TaVIr2Ge2 (I-42d), (101) surface by DFT (r2SCAN) (remark: may be polar) => surface energy 2.5 J/m²
InNbO$_2$F(001) slab (P4/mmm) by DFT (r2SCAN) => surface energy 0.3 J/m²
Cs$_2$ZrTe$_3$(110) slab (Cmcm) by DFT (r2SCAN) => surface energy 0.2 J/m²
ZnBeTe$_2$(320) slab (Pna2$_1$) by r2SCAN+rVV10 => surface energy 0.5 J/m²